Ru (0001)/SrO (110) interface by r2SCAN+rVV10 with HSE06 band edges → φBn 1.82 eV
P42/mnm MoO2(101) on P63mc InN(10-10) by r2SCAN+rVV10 with HSE06 band edges (remark: this method failed a lab check: a barrier's change between two metals on one substrate) → φBn -0.74 eV, φBp 1.43 eV